hafnium titanium phosphide Hf2Ti2P5 in C2/m
functional: MS-B86bl
energy of formation: -1.0 eV per atom